First-principles data

HCHO* → HCO* + H* on Ir(111) already carrying 7.8 × 10¹⁴ CO/cm², supercell area of 1.03 nm² by optB88-vdW//rev-vdW-DF2 (remark: the same calculation in rev-vdW-DF2 missed its lab check on clean surfaces' barriers; the layer rearranges into a higher form than its reference, and a lower one may exist; the saddle is mainly another motion than the bond's breaking; the clean surface's value is doubtful) => coverage-induced shift of the transition-state energy from its clean-surface value, both relative to the gas phase 0.38 eV
the reaction Rh(Me-amd)(CO)2* + H* → Rh(CO)2* + HMe-amd* on Rh(111) precovered with 10.2 H per nm², 1.57 nm² cell, HMe-amd: N,N'-dimethylacetamidine, Me-amd: N,N'-dimethylacetamidinate by optB88-vdW//rev-vdW-DF2 (remark: the same calculation in rev-vdW-DF2 missed its lab check on clean surfaces' barriers; the barrier may be far too high, as the path may not begin at the reactant's lowest pose; DFT didn't follow the whole path; the clean surface's cell may differ in width) => coverage-induced shift of the transition-state energy from its clean-surface value, both relative to the gas phase 0.45 eV
HCHO* dissociation into CH₂* + O* on the Mo(110) surface at an acac coverage of 2.3 nm⁻², 1.75 nm² cell, acac: acetylacetonate by r2SCAN+rVV10//rev-vdW-DF2 (remark: the same calculation in rev-vdW-DF2 missed its lab check on clean surfaces' barriers; the layer has a lower arrangement that the search missed; the clean surface's cell may differ in width) => coverage-induced shift of the transition-state energy from its clean-surface value, both relative to the gas phase 0.29 eV
SiH₃CH₃(ads) → SiH₂CH₃(ads) + H(ads) on iPr-amd-precovered (1.3 nm⁻²) Co/Si-terminated CoSi(100), 1.56 nm² cell, iPr-amd: N,N'-diisopropylacetamidinate by RPBE//rev-vdW-DF2 (remark: the clean surface's cell may differ in width) => coverage-induced shift of the transition-state energy from its clean-surface value, both relative to the gas phase 0.47 eV
SiH₂I₂(a) → SiHI₂(a) + H(a) on Si-terminated TaSi₂(101̄2) predosed to a coverage of 6.5 I atoms/nm², supercell area of 1.53 nm² by optB88-vdW//rev-vdW-DF2 (remark: the same calculation in rev-vdW-DF2 missed its lab check on clean surfaces' barriers; the barrier may be far too high, as the path may not begin at the reactant's lowest pose; the surface itself rearranges; the search may have missed a lower arrangement of the layer; a lower path, on which other bonds change too, may exist; it binds differently on the clean surface; the clean surface's value is doubtful) => coverage-induced shift of the transition-state energy from its clean-surface value, both relative to the gas phase 2.72 eV
reaction Co(acac)2* → Co(CH3C(O)CHC(CH2)O)(acac)* + H* on Si-terminated CoSi2(111) precovered with 2.7 acac per nm², 1.49 nm² cell, acac: acetylacetonate by rev-vdW-DF2 (remark: this method missed its lab check on clean surfaces' barriers; the barrier may be far too high, as the path may not begin at the reactant's lowest pose; the surface itself rearranges; the layer rearranges into a higher form than its reference, and a lower one may exist; the search may have missed a lower arrangement of the layer; it binds differently on the clean surface) => coverage-induced shift of the transition-state energy from its clean-surface value, both relative to the gas phase 2.52 eV
CH₃CH₂OH* → CH₂CH₂OH* + H* on Ru(0001) already carrying 2.9 × 10¹⁴ CH₂CHCH₂/cm², supercell area of 1.02 nm² by rev-vdW-DF2 (remark: this method missed its lab check on clean surfaces' barriers; it binds differently on the clean surface) => coverage-induced shift of the transition-state energy from its clean-surface value, both relative to the gas phase 0.47 eV
reaction HF* → F* + H* on Si-terminated MnP-type RhSi(011) (axes b < a < c) precovered with 17.7 F per nm², supercell area of 1.58 nm² by rev-vdW-DF2 (remark: this method missed its lab check on clean surfaces' barriers; the layer has a lower arrangement that the search missed; the surface itself rearranges; the layer rearranges into a lower form than its reference; may include a further rebuilding of the surface; the clean surface was searched harder than the layer; only an estimate, as no saddle converged; a reactant or product has no intact minimum) => coverage-induced shift of the transition-state energy from its clean-surface value, both relative to the gas phase 1.09 eV
Rh(CH₂CHCH₂)(CO)₂* → Rh(CO)₂* + CH₂CHCH₂* on the Al/Rh-terminated RhAl(110) surface with 15.8 preadsorbed Al atoms/nm², supercell area of 1.01 nm² by r2SCAN+rVV10//rev-vdW-DF2 (remark: the same calculation in rev-vdW-DF2 missed its lab check on clean surfaces' barriers; the surface itself rearranges; DFT didn't follow the whole path; the saddle is mainly another motion than the bond's breaking; it binds differently on the clean surface) => coverage-induced shift of the transition-state energy from its clean-surface value, both relative to the gas phase 1.01 eV
MoOBr₂(a) → MoOBr(a) + Br(a) on Si-terminated Mo₃Si(110) predosed to a coverage of 11.8 O atoms/nm², supercell area of 1.35 nm² by r2SCAN+rVV10//rev-vdW-DF2 (remark: the same calculation in rev-vdW-DF2 missed its lab check on clean surfaces' barriers; the layer has a lower arrangement that the search missed; the saddle has no imaginary mode on a rigid slab; the surface itself rearranges; the layer rearranges into a higher form than its reference, and a lower one may exist) => coverage-induced shift of the transition-state energy from its clean-surface value, both relative to the gas phase 1.32 eV
the reaction ScCp2Cl* → Sc(cyclo[CCHCHCHCH])CpCl* + H* on Al/Sc-terminated Al3Sc(111) precovered with 6.9 CH3 per nm², 2.03 nm² cell by optB88-vdW//rev-vdW-DF2 (remark: the same calculation in rev-vdW-DF2 missed its lab check on clean surfaces' barriers; the barrier may be far too high, as the path may not begin at the reactant's lowest pose; the surface itself rearranges; the layer rearranges into a higher form than its reference, and a lower one may exist; it binds differently on the clean surface) => coverage-induced shift of the transition-state energy from its clean-surface value, both relative to the gas phase 1.68 eV
dissociation of adsorbed SiH₂I₂ into SiHI₂* and H* on Si-terminated MoSi₂(112) (tetragonal phase) bearing 4.0 N(CH₃)₂ per nm², supercell area of 1.24 nm² by r2SCAN+rVV10//rev-vdW-DF2 (remark: the same calculation in rev-vdW-DF2 missed its lab check on clean surfaces' barriers; it binds differently on the clean surface) => coverage-induced shift of the transition-state energy from its clean-surface value, both relative to the gas phase 0.89 eV
reaction PtCl2(CO)2* → PtCl2(CO)* + CO* on Si-terminated PtSi(011) (axes b < a < c) precovered with 2.5 H per nm², supercell area of 1.58 nm² by r2SCAN+rVV10//rev-vdW-DF2 (remark: the same calculation in rev-vdW-DF2 missed its lab check on clean surfaces' barriers; a lower path, on which other bonds change too, may exist; the clean surface's value is doubtful) => coverage-induced shift of the transition-state energy from its clean-surface value, both relative to the gas phase 0.11 eV
reaction NiCp(NO)* → Ni(NO)* + (Cp)* on Al/Ni-terminated NiAl(110) precovered with 12.8 Al per nm², supercell area of 0.94 nm² by optB88-vdW//rev-vdW-DF2 (remark: the same calculation in rev-vdW-DF2 missed its lab check on clean surfaces' barriers; the surface itself rearranges; the clean surface was searched harder than the layer; it binds differently on the clean surface) => coverage-induced shift of the transition-state energy from its clean-surface value, both relative to the gas phase -2.98 eV
the reaction AlH(CH3)2* → Al(CH3)2* + H* on Al/Ir-terminated IrAl(110) precovered with 7.8 CH3 per nm², 1.02 nm² cell by RPBE//rev-vdW-DF2 (remark: the surface itself rearranges; the layer rearranges into a higher form than its reference, and a lower one may exist; the clean surface was searched harder than the layer; it binds differently on the clean surface; the clean surface's value is doubtful) => coverage-induced shift of the transition-state energy from its clean-surface value, both relative to the gas phase 3.76 eV
Cu(hfac)(cod)* → Cu(cyclo[CCH₂CH₂CHCHCH₂CH₂CH])(hfac)* + H* on Al-terminated θ-CuAl₂(001) at 3.8 C₂H₅ per nm² precoverage, 1.83 nm² cell, cod: 1,5-cyclooctadiene, hfac: hexafluoroacetylacetonate by rev-vdW-DF2 (remark: this method missed its lab check on clean surfaces' barriers; the barrier may be too high, as the path starts above the reactants' lowest state; the surface itself rearranges; the layer rearranges into a higher form than its reference, and a lower one may exist; the clean surface was searched harder than the layer; it binds differently on the clean surface) => coverage-induced shift of the transition-state energy from its clean-surface value, both relative to the gas phase 0.67 eV